First-principles data

| Formula | Space group | System | Functional | Remark | Top optical phonon [cm-1] |
|---|---|---|---|---|---|
| trigonal InAl5P4As2 | P3m1 | lattice fixed to that of InAl5P4Sb2 | PET-MAD-S 1.6 (machine-learned potential) | without LO-TO splitting | 426 |
| LiThNS | R-3m | on the lattice of LiThNSe | DFT (PBEsol) | without LO-TO splitting | 550 |